[r²SCAN] trigonal Sn6GeSi5 (space group P3m1, #156), neutral tin vacancy (V_Sn) (site 4 of 6), 36-atom simulation cell, with respect to the elemental phases (remark: doubtful): formation energy = 0.71 eV
[optB88-vdW] MgSc6HfN8 (space group C2/m), neutral N vacancy (next to 2 Hf and 4 Sc), 48-atom cell, from the pure elements (remark: doubtful: it includes the strain energy of another functional's geometry): formation energy = 4.19 eV
[r²SCAN] TiCu4ZnAl2 (space group P4/mmm), neutral Al-on-Zn antisite, 32-atom cell, from the pure elements: formation energy = -0.30 eV
[r²SCAN] Sc4AgCu2Zn (space group R-3m), neutral Zn-on-Ag antisite, 32-atom cell, from the pure elements: formation energy = -0.32 eV
[rVV10] monoclinic InGa3As3Sb (space group Pm, #6), neutral antimony-on-arsenic antisite defect (Sb_As) (next to 3 Ga and 1 In), 32-atom simulation cell, with respect to the elemental phases (remark: doubtful: it includes the strain energy of another functional's geometry): formation energy = 0.52 eV
[r2SCAN+D3(BJ)] trigonal Hf2Zr2NbS10 (space group P-3m1, #164), neutral hafnium vacancy (V_Hf), 45-atom simulation cell, with respect to the elemental phases (remark: doubtful: the cells may differ in a second way, such as a distortion that only some of them made, so their differences needn't come from the stated change): formation energy = 7.88 eV
[HSE06] tetragonal AgCu2Al (space group P4mm, #99), neutral copper vacancy (V_Cu) (8-fold site), 32-atom simulation cell, with respect to the elemental phases (remark: doubtful: it includes the strain energy of another functional's geometry): formation energy = 0.77 eV
[LDA] orthorhombic cesium zirconate (space group Cmcm, #63), neutral cesium vacancy (V_Cs), 36-atom simulation cell, with respect to the elemental phases (remark: doubtful: it includes the strain energy of another functional's geometry): formation energy = 4.26 eV
[r2SCAN+SOC] hexagonal LaPt4Zn6 (space group P-6m2, #187), neutral zinc vacancy (V_Zn) (12-fold site), 33-atom simulation cell, with respect to the elemental phases (remark: doubtful: it includes the strain energy of another functional's geometry): formation energy = 1.68 eV
[vdW-DF3-opt2] Sn7SiGe8 (space group P1), neutral F interstitial, 32-atom cell, from the pure elements (remark: doubtful: it includes the strain energy of another functional's geometry): formation energy = -2.80 eV
[LAK] trigonal YTlGeBr6 (space group P312, #149), neutral thallium self-interstitial (Tl_i), 27-atom simulation cell, with respect to the elemental phases (remark: doubtful: it includes the strain energy of another functional's geometry): formation energy = 1.35 eV
[AM05] monoclinic HfZr2TiO8 (space group C2/m, #12), neutral hafnium-on-zirconium antisite defect (Hf_Zr), 36-atom simulation cell, with respect to the elemental phases (remark: doubtful: it includes the strain energy of another functional's geometry): formation energy = -0.34 eV
[r²SCAN] Ca2Sc2Sb2P (space group I4/mmm), neutral Sc vacancy, 35-atom cell, from the pure elements: formation energy = 0.73 eV
[HSE06] tetragonal Hf4Mn (space group I4/m, #87), neutral hafnium-on-manganese antisite defect (Hf_Mn), Hf-rich environment, 25 atoms per supercell (remark: doubtful: it includes the strain energy of another functional's geometry): formation energy = 2.02 eV
[GGA-PBEsol] tetragonal Sr2Pt3PdAl4 (space group P-4m2, #115), neutral aluminum-on-platinum antisite defect (Al_Pt) (4-fold site), 30-atom simulation cell, with respect to the elemental phases: formation energy = 1.86 eV
[rev-vdW-DF2] trigonal Y3AuAl3Si2 (space group P31m, #157), neutral gold-on-yttrium antisite defect (Au_Y), 54-atom simulation cell, with respect to the elemental phases (remark: doubtful: it includes the strain energy of another functional's geometry): formation energy = 2.04 eV
[SCAN+rVV10] rhombohedral LaYBiTe (space group R3m, #160), neutral bismuth-on-yttrium antisite defect (Bi_Y), 52-atom simulation cell, with respect to the elemental phases (remark: doubtful: it includes the strain energy of another functional's geometry): formation energy = 2.89 eV
[GGA-PBEsol] orthorhombic Pd14CuBi (space group Amm2, #38), neutral copper-on-palladium antisite defect (Cu_Pd) (site 6 of 7), 32-atom simulation cell, with respect to the elemental phases: formation energy = 0.10 eV
[rVV10] triclinic BiIn3Sb2Te9 (space group P1, #1), neutral bismuth-on-indium antisite defect (Bi_In) (site 1 of 3), 30-atom simulation cell, with respect to the elemental phases: formation energy = 0.05 eV
[r²SCAN] tetragonal Ca2AgIn5 (space group I4/mmm, #139), neutral calcium vacancy (V_Ca), 32-atom simulation cell, with respect to the elemental phases: formation energy = 1.90 eV
[vdW-DF-cx] tetragonal Sr2RhNi3Sb4 (space group P-4m2, #115), neutral nickel vacancy (V_Ni) (5-fold site), 30-atom simulation cell, with respect to the elemental phases (remark: doubtful: it includes the strain energy of another functional's geometry): formation energy = 0.20 eV
[HSE06] Ca4RhPd3 (space group P4/mmm), neutral Pd vacancy (site 3 of 3), 32-atom cell, from the pure elements (remark: doubtful: it includes the strain energy of another functional's geometry): formation energy = 1.21 eV
[SevenNet-l3i5 (machine-learned potential)] orthorhombic Ga5Al2As3Sb4 (space group Imm2, #44), neutral gallium-on-antimony antisite defect (Ga_Sb) (next to 2 Al and 2 Ga), 28-atom simulation cell, with respect to the elemental phases: formation energy = 0.91 eV
[r²SCAN] monoclinic Pd2Au3Cu (space group C2/m, #12), neutral palladium vacancy (V_Pd) (site 3 of 3), 36-atom simulation cell, with respect to the elemental phases: formation energy = 0.91 eV